When a Zn atom (bonded to 4 O at 1.93 to 2.13 Å) in amorphous InGaZnO4 cooled from the melt at 3 K/ps (pristine structure from quench run 1) is calculated with HSE06 on r2SCAN geometries (remark: such values missed their lab check; a learned potential made the glass), the ⁶⁷Zn NMR quadrupolar coupling parameter C_Q is 27.8 MHz.